Simulation summary

ωB97M-V//ωB97X-D3(BJ) run on EI fragmentation pathway BiBr + e⁻ → Bi⁺ + Br + 2e⁻ (gas phase) (remark: not checked against measurements; an atom's spin-orbit lowering may be too small) finished: 0 K thermochemical limit for the reaction = 9.82 eV
HSE06 on r²SCAN+rVV10 geometries run on polar Pca2₁ phase of HfO2 with 3.12 cat.% Ba and compensating vacancies on 1.56% of O sites, (001) film, biaxial strain ε = 0%, one Hf31BaO63 quasirandom cell, lowest-lying unconstrained +P to −P path found, 32 f.u. finished: calculated band gap (at the transition state) = 5.54 eV